Formula & Symmetry & Case & Theory & Remark & Result \\
\hline
Pnma PbBr2(101) on F-43m CdTe(110) & - & - & r²SCAN+rVV10 & - & work of separation 0.409 J/m2; minimum distance across the interface d$_{min}$ 2.85 Å; dipole-induced potential shift at the interface -0.345 eV \\
Fm-3m LiBr(100) on Cmce Bi2TeO6(010) & - & - & r²SCAN+rVV10 & - & work of separation 0.792 J/m2; minimum distance across the interface d$_{min}$ 1.94 Å; dipole-induced potential shift at the interface -0.614 eV \\
SrS(100)/ZnSnAs$_2$(100) junction & - & - & r²SCAN+rVV10 with HSE06 band edges & - & ΔE$_v$ (film relative to the substrate) -1.78 eV; ΔE$_c$ (film relative to the substrate) 0.992 eV \\
Zr on top of Si(110) & - & - & r2SCAN & - & interfacial energy γ -1.91 J/m2 \\
Sb$_2$Te$_3$(0001) grown on rhombohedral Ga$_2$O$_3$(0001) & - & - & r²SCAN+rVV10 & - & work of separation 0.417 J/m2; minimum distance across the interface d$_{min}$ 2.92 Å; dipole-induced potential shift at the interface -0.883 eV \\
Ti(10-10) grown on BAs(110), coincidence cell 3 & - & - & r²SCAN+rVV10 & this method failed a lab check: work of separation & work of separation 3.47 J/m2 \\
Co$_2$MnSi(110) grown on hexagonal Si$_3$N$_4$(10-10) & - & - & r²SCAN+rVV10 & this method failed a lab check: work of separation & work of separation 2.63 J/m2 \\
P21/c La2SiO5(010) on F-43m ZnTe(110) & - & - & r²SCAN+rVV10 with HSE06 band edges & - & ΔE$_v$ (film relative to the substrate) -2.11 eV; ΔE$_c$ (film relative to the substrate) 2.10 eV \\
Ba$_2$TiSnO$_6$ & Fm-3m, #225 & partner: Ag(001) & r2SCAN & - & W$_{adh}$ with Ag(001) (DFT, r²SCAN) 0.93 J/m2; ratio of work of adhesion to work of cohesion for the interface with Ag(001) (DFT-r2SCAN) 0.46 \\
Fm-3m CeO2(110) on F-43m CdTe(110) & - & - & r²SCAN+rVV10 & - & work of separation 0.438 J/m2; minimum distance across the interface d$_{min}$ 2.23 Å; dipole-induced potential shift at the interface -1.54 eV \\
Fd-3m Ge(110) on P42/mnm Bi2MgO6(110) & - & - & r²SCAN+rVV10 with HSE06 band edges & - & ΔE$_v$ (film relative to the substrate) 1.69 eV; ΔE$_c$ (film relative to the substrate) 1.29 eV \\
Fm-3m ThSe(100) on F-43m BP(110) & - & - & r²SCAN+rVV10 with HSE06 band edges & this method failed a lab check: a barrier's change between two metals on one substrate & Φ$_{Bn}$ 1.39 eV; Φ$_{Bp}$ 0.564 eV \\
TiRu$_6$Si$_5$ & Cmmm, #65 & - & r2SCAN & - & E$_{form}$ -0.74 eV atom⁻¹ \\
Pnma CaZrO3(010) on C2/m Al2O3(100) & - & - & r²SCAN+rVV10 with HSE06 band edges & - & ΔE$_v$ (film relative to the substrate) -0.165 eV; ΔE$_c$ (film relative to the substrate) -1.17 eV \\
Pnma YAlO3(110) on P21/c La2Si2O7(001) & - & - & r²SCAN+rVV10 with HSE06 band edges & - & ΔE$_v$ (film relative to the substrate) 0.358 eV; ΔE$_c$ (film relative to the substrate) 0.766 eV \\
SnO(001) grown on DyCl$_3$(001) & - & - & r²SCAN+rVV10 & - & work of separation 0.141 J/m2; minimum distance across the interface d$_{min}$ 3.92 Å; dipole-induced potential shift at the interface 0.0663 eV \\